Computed values

BiTa2K3O9 [No. 164], W-on-Ta substitution, 1 in 4 by r2SCAN meta-GGA → calculated energy gap between occupied and unoccupied states 0.000 eV
Al3Ga5As8 [No. 115], Te-on-As substitution (next to 1 Al and 3 Ga), 1 in 32 by HSE06 hybrid DFT → calculated energy gap between occupied and unoccupied states 0.000 eV
AsP, Ge-on-As substitution in a sheet, 25% Ge by HSEsol → calculated energy gap between occupied and unoccupied states 0.000 eV
RbSbTe2 [No. 160], neutral Sb self-interstitial, 28-atom cell by HSE06 hybrid DFT → calculated energy gap between occupied and unoccupied states 0.000 eV
AlBN2 [P-4m2], neutral N vacancy (next to 2 Al and 2 B), 32-atom cell by r2SCAN0 → calculated energy gap between occupied and unoccupied states 0.000 eV
Hf4SSe3Te4 [No. 6], neutral vacant Hf site (site 1 of 4), 24-atom cell by r2SCAN meta-GGA → calculated energy gap between occupied and unoccupied states 0.042 eV
PbSe2 (lead diselenide) [No. 140], Sn-on-Se substitution, 25% Sn by OFR2 → calculated energy gap between occupied and unoccupied states 0.000 eV
Cd2HgSSe2 [P3m1] by GAM → calculated energy gap between occupied and unoccupied states 0.035 eV